Compound	System	Theory	Average DOS within approximately ±0.4 eV of the Fermi level [states/eV per atom]
Ni3Sn-type Ti3In	Na dopant on a Ti site, 16.7% Na doping	LDA	1.285